DFT results

With HSE12, we obtain for tetragonal CaN2 (I4/mmm) (in the unit cell of SrN2) a computed E_gap of 0.00 eV.
Calculations on orthorhombic GaO (Immm) (pressurized to 4 GPa) with HSE06 hybrid DFT yield a computed E_gap of 3.36 eV.
Calculations on MgZnSe2 (P-4m2) (at 6 GPa) with HSE03 yield a computed E_gap of 3.05 eV.
With WC, we obtain for orthorhombic Mo3Cr (Immm) a computed E_gap of 0.00 eV.
With HSE06 hybrid DFT, we obtain for cubic Hf3TiCN3 (Pm-3m) a computed E_gap of 0.00 eV.
Calculations on cubic perovskite BaNbO3 (Pm-3m) with PBEsol+DMFT yield a computed E_gap of 0.00 eV.
Calculations on cubic Nb6RuAu (Pm-3) with HSE06 hybrid DFT yield a computed E_gap of 0.00 eV.
With r2SCAN meta-GGA, we obtain for tetragonal GeSi7 (P-4m2) a computed E_gap of 0.72 eV.
With HSE06 hybrid DFT, we obtain for trigonal BaZnCu2P2 (P-3m1) (remark: doubtful) a computed E_gap of 0.29 eV.
With r²SCAN50, we obtain for trigonal Cd5Hg3S8 (P3m1) ((0001) biaxial strain, ε_∥ = -3%, ε_⊥ = 0) a computed E_gap of 3.77 eV.
Calculations on monoclinic Rb2Li2ThO4 (C2/m) (+0.75% isotropic strain within the (010) plane) with rMS-RPBEl yield a computed E_gap of 3.81 eV.
Calculations on tetragonal MnZnSn (P4/nmm) with DFT-LDA (remark: not the ground state) yield a computed E_gap of 0.00 eV.